the gas-phase dissociative ionization e⁻ + Ir(iPr-amd)(CO)2 → Ir(CO)2 + iPr-amd⁺ (rearranged) + 2 e⁻, iPr-amd: N,N'-diisopropylacetamidinato by PBE0-D3(BJ)//ωB97X-D3(BJ) (remark: not checked against measurements) => 0 K thermochemical threshold energy 10.08 eV
the gas-phase dissociative ionization e⁻ + RuMe(CO)2 → Ru(CO)2⁺ + CH3 + 2 e⁻ by PBE0-D3(BJ)//ωB97X-D3(BJ) (remark: not checked against measurements) => 0 K thermochemical threshold energy 9.68 eV
gas-phase dissociative ionization e⁻ + GeH(OMe)2 → GeH(OMe) + OCH3⁺ (rearranged) + 2 e⁻ by r2SCAN-D4//ωB97X-D3(BJ) (remark: not checked against measurements) => 0 K thermochemical threshold energy 9.60 eV
the gas-phase dissociative ionization e⁻ + InH(OEt) → InH + OEt⁺ (rearranged) + 2 e⁻ by PBE0-D3(BJ)//ωB97X-D3(BJ) (remark: not checked against measurements) => 0 K thermochemical threshold energy 8.13 eV
ionizing collision of an electron with a free IrH2Cl molecule producing IrHCl + H⁺ + 2e by PBE0-D3(BJ)//ωB97X-D3(BJ) (remark: not checked against measurements) => 0 K thermochemical threshold energy 16.66 eV
gas-phase dissociative electron attachment e⁻ + InCl(NMe2)2 → In(NMe2)2⁻ + Cl by PBE0-D3(BJ)//ωB97X-D3(BJ) (remark: not checked against measurements) => 0 K thermochemical threshold energy 2.01 eV
gas-phase dissociative ionization e⁻ + EtPO3H2 → PO(OH)2⁺ + C2H5 + 2 e⁻, parent molecule: ethylphosphonic acid by r2SCAN-D4//ωB97X-D3(BJ) (remark: not checked against measurements) => 0 K thermochemical threshold energy 11.66 eV
gas-phase dissociative electron attachment e⁻ + Al(nPr)Cl2 → Al(nPr)Cl + Cl⁻ by r2SCAN-D4//ωB97X-D3(BJ) (remark: not checked against measurements) => 0 K thermochemical threshold energy 1.44 eV
the gas-phase dissociative electron attachment e⁻ + LiBr → Li + Br⁻ by CCSD(T)//ωB97X-D3(BJ) (remark: not checked against measurements) => 0 K thermochemical threshold energy 0.94 eV
gas-phase DEA reaction SnH2I + e⁻ → SnH2⁻ + I by B2GP-PLYP-D3(BJ)//ωB97X-D3(BJ) (remark: not checked against measurements) => 0 K thermochemical threshold energy 0.63 eV
the gas-phase dissociative electron attachment e⁻ + SiHClBr2 → SiClBr2 + H⁻ by r2SCAN-D4//ωB97X-D3(BJ) (remark: not checked against measurements) => 0 K thermochemical threshold energy 2.89 eV
gas-phase DEA reaction TiBr2 + e⁻ → TiBr + Br⁻ by B2GP-PLYP-D3(BJ)//ωB97X-D3(BJ) (remark: not checked against measurements) => 0 K thermochemical threshold energy 1.20 eV
the gas-phase dissociative ionization e⁻ + TeHF → TeH + F⁺ + 2 e⁻ by ωB97M-V//ωB97X-D3(BJ) (remark: not checked against measurements) => 0 K thermochemical threshold energy 20.78 eV
gas-phase dissociative ionization e⁻ + TiCl3(OiPr) → TiCl3 + OiPr⁺ (rearranged) + 2 e⁻ by r2SCAN-D4//ωB97X-D3(BJ) (remark: not checked against measurements) => 0 K thermochemical threshold energy 9.98 eV
gas-phase dissociative electron attachment e⁻ + GaMe2(NEt2) → GaMe(NEt2) + CH3⁻ by r2SCAN-D4//ωB97X-D3(BJ) (remark: not checked against measurements) => 0 K thermochemical threshold energy 3.14 eV
gas-phase DEA reaction SiH2(SH) + e⁻ → SiH(SH)⁻ + H by PBE0-D3(BJ)//ωB97X-D3(BJ) (remark: not checked against measurements) => 0 K thermochemical threshold energy 1.42 eV